AlCdInO$_4$ (No. 160) was studied in DFT (PBE), where its K$_0$ equals 151 GPa.
Within PW91, the (010) surface of BCo (No. 62) (9.1 Å thin film) (remark: doubtful: it includes the strain energy of another functional's geometry) is found to have a surface energy per unit area of 2.97 J m⁻².
Within r2SCAN meta-GGA, Fe3Ni (Fm-3m) is found to have a longitudinal sound speed in the polycrystalline material of 6.168 km/s, an isotropic aggregate V$_S$ of 3.332 km/s and a Θ$_D$ (elastic) of 489.4 K.
A sheet of O1-CoO2 (P-3m1) (3 layers) was studied in r2SCAN+D3(BJ), where its E$_{vac}$ − E$_F$ equals 8.08 eV.
Within vdW-DF-cx, antiferrodistortive O$_3$SrTi (remark: doubtful: it includes the strain energy of another functional's geometry) is found to have a ΔE$_f$ of -3.39 eV/atom. In the lab, O3SrTi (cubic, Pm-3m) shows a formation enthalpy of -1670.7 kJ/mol, or -3.4631 eV/atom (298 K).
Within DFT (PBE), the (11$\bar{2}$0) surface of Cd$_2$S$_2$SeZn (No. 156) (6.2 Å thin film) is found to have a valence band maximum below the vacuum level of 5.84 eV.
The (010) surface of beta-I$_2$Pt (12.8 Å thin film) was studied in DFT (PBE), where its theoretical min. direct gap equals 0.548 eV.
A (11$\bar{2}$0)-oriented slab of CoFe (slab thickness of about 9 Å) was studied in DFT-LDA (remark: doubtful: a missing or small moment may come from starting with too little spin, or none), where its density of states within about 0.2 eV of the Fermi energy equals 2.492 states/eV per atom.
Within DFT (PBEsol), B6P5N (P31m) (remark: doubtful: it includes the strain energy of another functional's geometry) is found to have a mixing enthalpy with respect to P63mc BN and P63mc BP of 165.6 meV/atom.
Within DFT (PBE), the (110) surface of ordered K$_{0.5}$Na$_{0.5}$LiTe (No. 51) (9.3 Å thin film) is found to have a valence band maximum below the vacuum level of 4.33 eV.
Within optB86b-vdW, the (0001) surface of La3Y (P63/mmc) (6.0 Å film) (remark: doubtful: it includes the strain energy of another functional's geometry) is found to have a surface energy per unit area of 0.86 J m⁻².
AsNiRh (No. 129) was studied in DFT (PBEsol), where its density of states within about 0.4 eV of the Fermi energy equals 0.252 states/eV per atom.
Within DFT (PBEsol), the (100) surface of CuPSiZr (No. 129) (7.1 Å thin film) is found to have a density of states within about 0.2 eV of the Fermi energy of 0.481 states/eV per atom.
Within DFT (PBEsol), Ge$_2$Si$_2$TaTi (No. 5) is found to have a length of lattice vector a of 4.877 angstrom, a cell length b of 8.422 angstrom, a lattice constant c of 4.984 angstrom, a mass density of 7.997 g/cm^3, an avg. NN distance r$_{NN}$ of 2.577 angstrom and a conventional-cell β of 119.2 °.
Within DFT (PBE), the (100) surface of LiSc2Ga2 (P4/mbm) (13.7 Å film) is found to have a density of states within about 0.2 eV of the Fermi energy of 1.001 states/eV per atom.
A 2D form of SeTeW (No. 6) (2 layers thick) was studied in DFT (PBEsol), where its theoretical E$_{gap}$ equals 1.11 eV.
The (100) surface of orthorhombic PdSi (5.6 Å thin film) was studied in PW91, where its theoretical E$_{gap}$ equals 0.00 eV. When bulk PdSi (B31, Pnma) is measured, the band gap is 0 eV (a metal, no gap).
Within DFT (PBE), the (010) surface of orthorhombic FeS$_2$ (13.5 Å thin film) (remark: doubtful) is found to have a valence band maximum below the vacuum level of 5.01 eV.
The (10$\bar{1}$0) surface of F$_6$Li$_2$Zr (No. 162) (4.3 Å thin film) was studied in DFT-LDA (remark: doubtful: it includes the strain energy of another functional's geometry), where its surface energy per unit area equals 0.55 J m⁻².
A chlorine dopant on an oxygen site (site 4 of 4) in ordered Mg$_{0.75}$Zn$_{0.25}$O (No. 25) (1/16 substitution) was studied in DFT (PBEsol) (remark: doubtful), where its ΔE$_{sub}$ equals 4.26 eV.
The (010) surface of As$_6$Ga$_5$In (No. 8) (12.2 Å thin film) was studied in PET-MAD-S 1.6 (machine-learned potential), where its surface energy per unit area equals 0.64 J m⁻².
The (100) surface of GeSi$_5$W$_3$ (No. 42) (9.1 Å thin film) was studied in DFT (PBEsol), where its density of states within about 0.2 eV of the Fermi energy equals 0.541 states/eV per atom.
The (100) surface of ordered In$_{0.2}$Al$_{0.8}$P$_{0.6}$As$_{0.4}$ (No. 44) (4.0 Å thin film) was studied in DFT-LDA, where its valence band maximum below the vacuum level equals 5.69 eV.
A neutral Cr-on-Mg antisite in MgCr2O4 (Fd-3m) (28-atom cell) was studied in r2SCAN meta-GGA (remark: not the ground state), where its average displacement of first-nearest-neighbor atoms away from the defect site equals 0.025 angstrom and its maximum host-atom displacement equals 0.039 angstrom.